AuCuO in Cmcm | r2SCAN meta-GGA | formation enthalpy -0.19 eV per atom
tetragonal RuFe6Ge in P4/mmm | DFT (PBEsol) | formation enthalpy 0.00 eV per atom